DFT results

1. FeAs<sub>4</sub> [C2/m], temperature: 300: HSE06 lattice thermal conductivity along the most conductive direction at 300 K from the Boltzmann transport equation with HSE06 37.52 W/m·K, direction-averaged LTC in the isotopically pure limit at 300 K (phonon BTE at the HSE06 level) 30.97 W/m·K, four-phonon scattering rate normalized to the total rate for heat-carrying phonons at 300 K (BTE at the HSE06 level) 3.5 %, thermal-conductivity-weighted median phonon mean free path at 300 K from HSE06 BTE calculations 87.6 nm, lattice contribution to the a-axis thermal conductivity at 300 K (HSE06 + BTE) 31.36 W/m·K, lattice contribution to the thermal conductivity along b at 300 K (Boltzmann transport, HSE06 hybrid functional) 37.52 W/m·K
2. wolframite-type scandium tantalate [P2/c], temperature: 300: HSE06 lattice thermal conductivity along the most conductive direction at 300 K from the Boltzmann transport equation with HSE06 12.07 W/m·K, direction-averaged LTC in the isotopically pure limit at 300 K (phonon BTE at the HSE06 level) 9.67 W/m·K, four-phonon scattering rate normalized to the total rate for heat-carrying phonons at 300 K (BTE at the HSE06 level) 3.3 %, thermal-conductivity-weighted median phonon mean free path at 300 K from HSE06 BTE calculations 41.7 nm, lattice contribution to the a-axis thermal conductivity at 300 K (HSE06 + BTE) 9.93 W/m·K, lattice contribution to the thermal conductivity along b at 300 K (Boltzmann transport, HSE06 hybrid functional) 7.01 W/m·K
3. magnesium orthovanadate [Cmce]: HSE06 lattice thermal conductivity along the most conductive direction at 300 K from the Boltzmann transport equation with HSE06 8.69 W/m·K
4. wurtzite-derived Mg<sub>2</sub>SbN<sub>3</sub>: HSE06 lattice thermal conductivity along the most conductive direction at 300 K from the Boltzmann transport equation with HSE06 48.24 W/m·K, proportion of κ<sub>lat</sub> remaining with grain-boundary scattering in 50 nm grains at 300 K (HSE06 hybrid functional) 27.5 %